DFT results

Cu at the (10-12)[1-210] symmetric tilt grain boundary of hcp Ru, 0.69 nm² per solute atom by GGA-PBEsol (remark: only its sign in r2SCAN was checked against measurements) -> Rice-Wang change in the work of separation per solute atom (negative if embrittling) (solute at its most stable site on either fracture surface) -0.76 eV
S at the Σ9 (114)[1-10] symmetric tilt grain boundary in fcc Ir, one solute atom per 1.25 nm² by r²SCAN (remark: only its sign was checked against measurements; the parted cell's thin grains changed as it relaxed) -> Rice-Wang change in the work of separation per solute atom (negative if embrittling) (solute at its most stable site on either fracture surface) -3.49 eV, change in the work of separation per area (solute at its most stable site on either fracture surface) -0.45 J/m²
bcc Mo Σ11 (332)[1-10] symmetric tilt grain boundary containing Ta, 0.93 nm² per solute atom by GGA-PBEsol (remark: only its sign in r2SCAN was checked against measurements) -> Rice-Wang change in the work of separation per solute atom (negative if embrittling) (solute at its most stable site on either fracture surface) 0.11 eV
Cl at the Σ9 (221)[1-10] symmetric tilt grain boundary in fcc Rh, one solute atom per 0.87 nm² by GGA-PBEsol (remark: only its sign in r2SCAN was checked against measurements) -> Rice-Wang change in the work of separation per solute atom (negative if embrittling) (solute left where the cleavage finds it) -2.74 eV
W→Al substitution (W in place of Al) at the Σ3 (112)[1-10] symmetric tilt GB in CsCl-structure NiAl, 0.80 nm² per solute atom by r²SCAN (remark: not checked against measurements) -> Rice-Wang change in the work of separation per solute atom (negative if embrittling) (solute at its most stable site on either fracture surface) -0.31 eV, change in the work of separation per area (solute at its most stable site on either fracture surface) -0.06 J/m², free-surface segregation energy from a substitutional site in bulk NiAl (negative if bound) (solute at its most stable site on either fracture surface) -0.46 eV
ruthenium at the coincidence-lattice interface between the (111) face of Cu and the (0001) face of Ti, one solute per 0.66 nm² of interface, lattice-matched at 4:3 surface cells with a 30° twist, mismatch strain of -0.6% and -0.6% taken up by Ti by GGA-PBEsol (remark: the same calculation in r2SCAN missed its lab check; an idealized interface, with no sites tried inside the Ti; the conductor would break within itself first) -> Rice-Wang change in the work of separation per solute atom (negative if embrittling) (solute on the Ti fracture surface) -0.07 eV
Cl at the Σ11 (113)[1-10] symmetric tilt grain boundary of fcc Cu, 0.85 nm² per solute atom by GGA-PBEsol (remark: only its sign in r2SCAN was checked against measurements) -> Rice-Wang change in the work of separation per solute atom (negative if embrittling) (solute at its most stable site on either fracture surface) -3.40 eV
Pt at the coincidence interface between Cu(111) and bcc Ta(110), one solute per 0.78 nm² of interface, lattice-matched at 14:10 surface cells with a 10.2° twist, mismatch strain of 3.1% and -2.7% taken up by Ta by RPBE (remark: the same calculation in r2SCAN missed its lab check; an idealized interface, with no sites tried inside the Ta; the conductor would break within itself first) -> Rice-Wang change in the work of separation per solute atom (negative if embrittling) (solute on the Ta fracture surface) -0.46 eV
P-for-Al substitution at the Σ5 (310)[001] symmetric tilt grain boundary in RuAl of CsCl type, 0.84 nm² per solute atom by RPBE (remark: not checked against measurements) -> Rice-Wang change in the work of separation per solute atom (negative if embrittling) (solute at its most stable site on either fracture surface) -0.01 eV
S at the Σ5 (210)[001] symmetric tilt grain boundary in fcc Ag, one solute atom per 0.75 nm² by r²SCAN (remark: only its sign was checked against measurements) -> Rice-Wang change in the work of separation per solute atom (negative if embrittling) (solute left where the cleavage finds it) -0.67 eV, change in the work of separation per area (solute left where the cleavage finds it) -0.14 J/m²
substitutional As on the Si sublattice at the (211) twin boundary in C11b WSi2, 0.85 nm² per solute atom by RPBE (remark: not checked against measurements) -> Rice-Wang change in the work of separation per solute atom (negative if embrittling) (solute left where the cleavage finds it) -0.32 eV
Al-site Ti at the symmetric tilt grain boundary with (112) boundary plane and [1-10] tilt axis in θ-CuAl2, 0.83 nm² per solute atom by r²SCAN (remark: not checked against measurements; the fracture surfaces are metastable) -> Rice-Wang change in the work of separation per solute atom (negative if embrittling) (solute at its most stable site on either fracture surface) 0.30 eV, change in the work of separation per area (solute at its most stable site on either fracture surface) 0.06 J/m², free-surface segregation energy from a substitutional site in bulk CuAl2 (negative if bound) (solute at its most stable site on either fracture surface) -0.14 eV